Simulation summary

We ran LAK on r2SCAN geometries on an In atom (neighbours O at 2.06, 2.13, 2.13, 2.24 and 2.33 Å; nearest metal In at 3.22 Å; 2.09 Å from the defect) at an O vacancy (charge +1; the missing O was bonded to 2 In, 1 Ga and 1 Zn; nearest metals In at 1.8 Å, In at 2.1 Å, Ga at 2.1 Å, Zn at 2.7 Å and In at 3.1 Å) in amorphous form of InGaZnO4 (remark: not checked against measurements; a learned potential made the glass; the isotropic part lacks core polarization) and found that its isotropic ¹¹⁵In hyperfine coupling is 1152 MHz, its principal ¹¹⁵In hyperfine value (smallest in size) is 1109 MHz, its principal ¹¹⁵In hyperfine value (middle in size) is 1111 MHz and its principal ¹¹⁵In hyperfine value (largest in size) is 1235 MHz.